Rh(Se2O5)(SeO4) in Cc was studied in HSE06, where its computed bandgap energy equals 1.45 eV.
Within HSE06, La5O4F7 in C2 is found to have a computed bandgap energy of 6.45 eV.